Simulation summary

Rh replacing Si (Rh_Si) in orthorhombic silicon disulfide (x_Rh = 6.25%) was studied in DD-PBE0 (remark: doubtful), where its theoretical width of the largest electronic gap close to EF equals 2.103 eV. Within DFT-LDA, the RuMo₂Te₄ (010) surface (P-1) (13.9 Å slab) (remark: doubtful: it includes the strain energy of another functional's geometry) is found to have a surface energy γ of 0.38 J m⁻². Bi replacing Te (Bi_Te) (next to 3 Hf) in a sheet of TiHf₂Se₂Te₄ (1/12 substitution) was studied in WC (remark: doubtful: it includes the strain energy of another functional's geometry), where its ΔE_sub equals 1.61 eV. Within DFT (PBEsol), the GaAgMg₂S₄ (100) surface (I-42m) (5.7 Å slab) is found to have an E_vac − E_VBM of 6.12 eV. Ta replacing Zr (Ta_Zr) in GaPtZr₄ (I422) (1/16 substitution) was studied in BEEF-vdW, where its DOS within ~0.4 eV of EF equals 1.099 states/eV per atom. Within hybrid DFT (HSE06), Sc replacing Y (Sc_Y) in Rh₄YCaGe₄ (P4/mmm) (1/4 substitution) is found to have a DOS within ~0.4 eV of EF of 0.299 states/eV per atom. Hf replacing In (Hf_In) in chalcopyrite silver indium telluride (1/8 substitution) was studied in DFT-LDA (remark: doubtful: the moment doesn't fit the electron count, so bands are partly filled on this k-mesh), where its total spin magnetic moment of the cell equals 0.739 μB and its highest spin moment of any atom equals 0.241 μB. Within evGW0@r2SCAN, a neutral vacant B site (Va_B) in Al₄GaBN₆ (P3) (72-atom supercell) is found to have a theoretical width of the largest electronic gap close to EF of 2.897 eV and a theoretical energy gap between occupied and unoccupied states of 2.064 eV. FeSc₂Mg (P4/mmm) was studied in r2SCAN+rVV10, where its DOS within ~0.2 eV of EF equals 0.325 states/eV per atom. Within PET-OMAD-S+D3(BJ) (machine-learned potential), a neutral S vacancy (site 2 of 5) in HfTi4S10 (P-3m1) (60-atom cell, from the pure elements) is found to have a ΔEf of 3.03 eV. Within DFT (r2SCAN), the Sn₄CdSe₅ (110) surface (I4/mmm) (11.8 Å slab) is found to have an E_vac − E_VBM of 4.25 eV. the RuTaPb₂O₆ (11-20) surface (R-3) (11.3 Å slab) was studied in hybrid DFT (HSE06), where its net spin moment equals 0.10 Bohr magnetons per atom. the KRbBrI (110) surface (P4/mmm) (10.4 Å slab) was studied in HSE06+D3(BJ), where its E_vac − E_VBM equals 6.48 eV. A neutral vacant In site (Va_In) (next to 2 In and 4 Sb) in In₆AsSb₅ (P4mm) (pure-element reservoirs, 24-atom supercell) was studied in DFT-LDA (remark: doubtful: it includes the strain energy of another functional's geometry), where its ΔEf equals 0.35 eV. the MnMo₅Nb₆ (001) surface (Immm) (6.7 Å slab) was studied in HISS (remark: doubtful: it includes the strain energy of another functional's geometry), where its surface energy γ equals 3.14 J m⁻². the Al₅AgTi₄ (110) surface (P4/mmm) (8.0 Å slab) was studied in vdW-DF3-opt1, where its electron work function equals 4.32 eV.